{"compound": "orthorhombic TiSnF8", "space_group": "Cmmm", "method": "DFT-LDA", "remark": "doubtful", "harmonic mean of the directional hole effective masses [m0]": 3.331}
{"compound": "trigonal PtS2", "space_group": "P-3m1", "system": "2D sheet, 1 monolayer", "method": "optB88-vdW", "harmonic mean of the directional hole effective masses [m0]": 1.842}